{"formula": "Al2Se2IBr", "sg": "Cm", "xc": "r2SCAN+rVV10", "normalized first moment of the occupied Br 4p projected density of states about the VBM [eV]": -2.54}
{"formula": "K2Al2Sb3", "sg": "P21/c", "xc": "r2SCAN+rVV10", "normalized first moment of the occupied Sb 5p projected density of states about the VBM [eV]": -1.84}
{"formula": "KCaPuCl6", "sg": "P-31c", "xc": "r2SCAN+U", "normalized first moment of the occupied Cl 3p projected density of states about the VBM [eV]": -2.71}
{"formula": "AgIn5Se8", "sg": "P-42m", "xc": "r2SCAN+rVV10", "normalized first moment of the occupied Se 4p projected density of states about the VBM [eV]": -2.71}
{"formula": "stannite Cu2ZnSiTe4", "xc": "r2SCAN+rVV10", "normalized first moment of the occupied Te 5s projected density of states about the VBM [eV]": -11.97, "Te 5p PDOS per atom integrated over occupied states": 4.6, "normalized first moment of the occupied Te 5p projected density of states about the VBM [eV]": -3.52}
{"formula": "Rb2Na2PaSe4", "sg": "C2/m", "xc": "r2SCAN+rVV10", "normalized first moment of the occupied Se 4p projected density of states about the VBM [eV]": -2.56}
{"formula": "Tl2Cu2MnBr6", "sg": "C2/m", "xc": "r2SCAN+U+rVV10", "normalized first moment of the occupied Mn 3d projected density of states about the VBM [eV]": -4.21, "Br 4p PDOS per atom integrated over occupied states": 5.5, "normalized first moment of the occupied Br 4p projected density of states about the VBM [eV]": -3.13}
{"formula": "CsCeSe2", "sg": "P63/mmc", "xc": "r2SCAN+rVV10", "normalized first moment of the occupied Se 4p projected density of states about the VBM [eV]": -2.57}